{"formula": "hydroxylated α-cristobalite SiO2(101) (single silanols, 4.9 OH/nm²)", "case": "reaction O-Pd(acac)* + H2 → O-PdH* + Hacac (co-reactant's ligand exchange; following O-H* + Pd(acac)2 → O-Pd(acac)* + Hacac; the grafted Pd is bonded to one O and one OH of the surface), calculated in a cell of 1.63 square nanometers", "xc": "transition-state theory on RPBE//r2SCAN+rVV10", "remark": "r2SCAN+rVV10 missed its lab check on barriers", "base-10 logarithm of the forward reaction rate (s⁻¹ per vacant site) for the gaseous reactant at 1 Torr and 100 °C": -14.2, "base-10 logarithm of the forward reaction rate (s⁻¹ per vacant site) for the gaseous reactant at 1 Torr and 200 °C": -10.3, "base-10 logarithm of the forward reaction rate (s⁻¹ per vacant site) for the gaseous reactant at 1 Torr and 300 °C": -7.9, "base-10 logarithm of the forward reaction rate (s⁻¹ per vacant site) for the gaseous reactant at 1 Torr and 400 °C": -6.1}